Simulation summary

Formula & Case & Method & Result \\
\hline
[Fe(C$_{4}$H$_{2}$O$_{4}$)(H$_{2}$O)$_{4}$]+ in aqueous media & octahedral, sextet, ligand bound by 2 carboxyl O; ligand, in any protonation state: maleate & B3LYP-D4/C-PCM with no outer waters & length of the O–H bond to the most positive H atom 0.973 Å; E$_{ZPE}$ 417.0 kJ/mol; coordination number of the Fe center 6 \\
[Sc(HSO$_{4}$)(H$_{2}$O)$_{6}$]2+ in water & capped octahedral, singlet, ligand bound by 1 sulfuryl O, protonated at sulfuryl O; ligand, in any protonation state: sulfate & B3LYP-D4/C-PCM with no outer waters & length of the O–H bond to the most positive H atom 0.972 Å; E$_{ZPE}$ 471.4 kJ/mol; coordination number of the Sc center 7 \\
[VO(C$_{3}$H$_{3}$O$_{4}$)(C$_{3}$H$_{4}$O$_{4}$)(OH)]+ in aqueous media & distorted octahedral, singlet, ligand bound by 4 carboxyl O, protonated at carboxyl O ×3; ligand, in any protonation state: malonate & B3LYP-D4/C-PCM with no outer waters & length of the O–H bond to the most positive H atom 0.980 Å; E$_{ZPE}$ 429.6 kJ/mol; coordination number of the V center 6 \\
[Zr(C$_{7}$H$_{5}$O$_{2}$)(OH)$_{3}$(H$_{2}$O)$_{2}$]⁰(aq) & distorted octahedral, singlet, ligand bound by 1 carboxyl O; ligand, in any protonation state: benzoate & B3LYP-D4/C-PCM with no outer waters & length of the O–H bond to the most positive H atom 0.971 Å; E$_{ZPE}$ 495.5 kJ/mol; coordination number of the Zr center 6 \\